DFT results

Hf2ZrC2N (space group No. 164) | PET-MAD-S 1.6 (machine-learned potential) | formation energy -1.45 eV per atom
MgMn2P2O8F2 (space group No. 2), v_Mn⁰ (site 1 of 2), periodic cell with 30 atoms | DD-RSH-CAM | computed widest DOS gap near the Fermi level EF 3.158 eV | computed HOMO-LUMO gap 3.158 eV | total spin moment ms of the cell 3 μB | maximum spin magnetic moment on a single atom 3.008 μB
In2B2PAs3 (space group No. 8) | r2SCAN meta-GGA | volume per atom 19.7 Å^3/atom
Co2PtTe6 (space group P-31m), (11-20) surface, 6.7 Å film | HSE03 (remark: doubtful: it includes the strain energy of another functional's geometry) | surface energy 0.76 J/m^2
MgAu3Zn4 (space group C2/m), (010) surface, 9.1 Å film | r2SCAN meta-GGA | average nearest-neighbor distance 2.658 Å | vertical distance between the film's topmost and bottommost nuclei 7.233 Å | minimum distance between any two atoms 2.626 Å
W3GaAl3Ge2 (space group No. 5), (001) facet, film 6.7 angstroms in thickness | DFT (PBEsol) | density of states N(E) averaged over approximately EF ± 0.2 eV 0.640 states/eV per atom
Sr3Ta2O8 (space group No. 166) | AM05 | formation energy -3.13 eV per atom
TiVWMn (space group No. 216), Cr_Mn, substituted fraction x = 1/8 | vdW-DF-C09 (remark: doubtful: it includes the strain energy of another functional's geometry) | ΔE_sub 0.46 eV
Y3AuAl3Ge2 (space group No. 189) | DFT (PBEsol) | lowest ω_opt(Γ) (< 0 if imaginary) 71.60 cm⁻¹
KRbAsOF5 (space group Imm2) | HSE06 hybrid DFT | volume per atom 17.2 Å^3/atom
HfTi7C2N2 (space group Pmm2), F substituting for N (next to 2 Hf and 4 Ti), 1 in 6 | r2SCAN meta-GGA | density of states N(E) averaged over approximately EF ± 0.4 eV 0.529 states/eV per atom
YZr3N4 (space group Pm-3m), Sc substituting for Zr, 1 in 12 | DFT (PBEsol) | density of states N(E) averaged over approximately EF ± 0.4 eV 0.281 states/eV per atom
CaLa2RuO6 (space group No. 14), Ag_Ca, substituted fraction x = 1/4 | optB88-vdW | total spin moment ms of the cell 9 μB | maximum spin magnetic moment on a single atom 1.570 μB
ordered In0.5Al0.5N (space group No. 156), biaxially strained by -0.75% in the ordered crystal's own (0001) plane | DFT-LDA | computed widest DOS gap near the Fermi level EF 0.651 eV | computed HOMO-LUMO gap 0.651 eV [experiment: In0.5Al0.5N (alloy, wurtzite, P63mc): optical gap 2.56 eV (film, sputtered on sapphire, degenerate n-type 10^20-10^21 cm-3, Burstein-Moss shifted)]
Ca2Ir2GaSi (space group P4mm), Na substituting for Ca (8-fold site), 1 in 8 | r2SCAN meta-GGA | a-axis lattice constant 4.193 Å | lattice parameter c 6.915 Å | mean dopant-site bond length (CN = 8) 3.106 Å | change in average atomic volume -0.461 %
NbW2 (space group Cmmm), (100) surface, 9.5 Å film | r2SCAN meta-GGA | surface energy 3.79 J/m^2
La8Co3Pd (space group No. 166) | MACE-MPA-0 (machine-learned potential) | formation energy -0.22 eV per atom
Nb5V2CN6 (space group No. 156) | mBEEF | density of states N(E) averaged over approximately EF ± 0.4 eV 0.301 states/eV per atom
Ta5C2N3 (space group No. 8), v_C⁰ (site 1 of 2), 30-atom cell, chemical potentials of the pure elements | vdW-DF3-opt1 (remark: doubtful: it includes the strain energy of another functional's geometry) | formation energy 2.08 eV
rutile vanadium dioxide | HISS | density of states N(E) averaged over approximately EF ± 0.4 eV 0.000 states/eV per atom | maximum spin magnetic moment on a single atom 0.872 μB
CaTeMoO6 (space group No. 113) | r2SCAN+rVV10 | volume per atom 14.1 Å^3/atom
Ba2SiSe4 (space group No. 40), v_Si⁰, periodic cell with 28 atoms | PBE0 | computed widest DOS gap near the Fermi level EF 2.942 eV | computed HOMO-LUMO gap 2.942 eV
Ru3Cu8 (space group No. 12) | r2SCAN+SOC | density of states N(E) averaged over approximately EF ± 0.4 eV 0.937 states/eV per atom
Mg8Bi (space group No. 139), v_Bi⁰, periodic cell with 72 atoms | r2SCAN meta-GGA | density of states N(E) averaged over approximately EF ± 0.4 eV 0.386 states/eV per atom
Ti4C3S (space group No. 194) | r2SCAN meta-GGA | density of states N(E) averaged over approximately EF ± 0.4 eV 0.273 states/eV per atom
TaTi2Sn2Se10 (space group No. 12), ultrathin sheet, 1L | rVV10 (remark: doubtful: the cells may differ in a second way, such as a distortion that only some of them made, so their differences needn't come from the stated change) | density of states N(E) averaged over approximately EF ± 0.2 eV 0.367 states/eV per atom
Ni2AuCuN (space group No. 123) | DFT (PBEsol) | density of states N(E) averaged over approximately EF ± 0.4 eV 0.583 states/eV per atom
SrCaAuAg (space group No. 216), (110) facet, film 10.5 angstroms in thickness | HISS (remark: doubtful) | density of states N(E) averaged over approximately EF ± 0.2 eV 0.659 states/eV per atom
TiPd2 (space group No. 139), Au_Pd, substituted fraction x = 1/18 | optPBE-vdW | ΔE_sub 0.03 eV
CuPt-ordered In2PAs (space group R3m), (11-20) surface, 4.2 Å film | WC (remark: doubtful: it includes the strain energy of another functional's geometry) | surface energy 0.52 J/m^2
Nb2CrMn (space group No. 225), (110) facet, film 8.6 angstroms in thickness | r2SCAN meta-GGA | average nearest-neighbor distance 2.643 Å | vertical distance between the film's topmost and bottommost nuclei 6.748 Å | minimum distance between any two atoms 2.631 Å
CaMgF4 (space group No. 15), v_Mg⁰, periodic cell with 24 atoms | HSE06 hybrid DFT | computed widest DOS gap near the Fermi level EF 5.801 eV | computed HOMO-LUMO gap 0.000 eV | total spin moment ms of the cell 2 μB | maximum spin magnetic moment on a single atom 0.557 μB